Calculations on ordered InP$_{0.25}$As$_{0.75}$ (space group I-42m) with DFT-PBE yield a formation energy of -0.2 eV per atom. With DFT (LDA), we obtain for FeSi-type RuSi a volume of 13 Å^3/atom.